Calculated properties

PET-MAD-S 1.6 (machine-learned potential) gives rhombohedral TaV$_{2}$N$_{3}$ (#155) a Hill-averaged shear modulus G$_{H}$ of 244.3 GPa, an aggregate Young's modulus Y (VRH) of 575.4 GPa, a highest zone-center phonon frequency of the computed cell of 649.3 1/cm, an energy of mixing ΔE$_{mix}$ (reference states: TaN and VN, both in space group P-6m2) of -6.203 meV per atom, a ν$_{VRH}$ of 0.178 and a longitudinal wave velocity of the polycrystalline aggregate of 8.066 km/s. DFT (PBEsol) predicts that CdInAsS (R3m) has a Hill-averaged shear modulus G$_{H}$ of 22.22 GPa, an aggregate Young's modulus Y (VRH) of 59.04 GPa, a single-crystal elastic constant C11 of 93.65 GPa, a single-crystal elastic constant C12 of 42.57 GPa, a single-crystal elastic constant C13 of 36.15 GPa and a single-crystal elastic constant C33 of 98.86 GPa. PET-MAD-S 1.6 (machine-learned potential) predicts that trigonal Fr$_{2}$BiF$_{6}$ (#164) has a Hill-averaged shear modulus G$_{H}$ of 22.98 GPa, an aggregate Young's modulus Y (VRH) of 60.48 GPa, a single-crystal elastic constant C11 of 77.70 GPa, a single-crystal elastic constant C12 of 40.77 GPa, a single-crystal elastic constant C13 of 41.97 GPa and a single-crystal elastic constant C33 of 89.18 GPa. SevenNet-0 (machine-learned potential) gives orthorhombic HfIrCoIn (#44) a Hill-averaged shear modulus G$_{H}$ of 20.62 GPa, an aggregate Young's modulus Y (VRH) of 59.51 GPa, a ν$_{VRH}$ of 0.443, a longitudinal wave velocity of the polycrystalline aggregate of 3.829 km/s, a shear sound speed (polycrystalline) of 1.227 km/s and a Debye temperature derived from elastic moduli of 163.4 K.